Within PBEsol ΔSCF on r2SCAN+rVV10 geometries, a surface W atom (bonded to H and 10 W, and to C and Al of the adsorbate; 0.1 Å above the adsorbate-free surface's top heavy atom) beside reacted AlMe3 (split into CH3Al (on W) and 2 × CH3 (on W)) on bare W(110) (coverage 0.88 per nm²) (remark: its lab check passed, but had no case like this; other products may be lower) is found to have a core-level W 4f7/2 binding energy (from the Fermi level, calibrated to one measured line) of 31.34 eV and a core-level W 4f7/2 binding-energy shift (relative to the substrate's own line) of -0.05 eV.